First-principles data

According to r2SCAN, cotunnite-type SrH<sub>2</sub> (Pnma, No. 62) has a Voigt–Reuss–Hill shear modulus of 26.70 GPa, a Young's modulus E in the Hill approximation of 65.42 GPa, a ν<sub>VRH</sub> of 0.225, a longitudinal wave velocity of the polycrystalline aggregate of 4.747 km s⁻¹ and a shear sound speed (polycrystalline) of 2.827 km s⁻¹.
At the PET-OMAD-S+D3(BJ) (machine-learned potential) level, SnBrI<sub>3</sub> (P2<sub>1</sub>, No. 4) shows a Voigt–Reuss–Hill shear modulus of 5.45 GPa, a Young's modulus E in the Hill approximation of 13.77 GPa and a ν<sub>VRH</sub> of 0.262.